Computed values

Crystal & Space group & Method & E_f [eV atom⁻¹] \\
\hline
Cr3Mn3In2 & Amm2 & r2SCAN meta-GGA & 0.04 \\
MnRhZnAl2 & I4mm & r2SCAN meta-GGA & -0.54 \\
AlHfMg & P3, No. 143 & r2SCAN meta-GGA & -0.27 \\
TeSO & P-1, No. 2 & r²SCAN+rVV10 & -0.52 \\